Computed values

We ran LAK on r2SCAN geometries on an In atom (bonded to 6 O at 2.09 to 2.53 Å) in In2O3 in the amorphous state (pristine structure from quench run 1) (remark: such values missed their lab check, which had only other elements; a learned potential made the glass) and found that its C_Q(¹¹⁵In) is -268 MHz.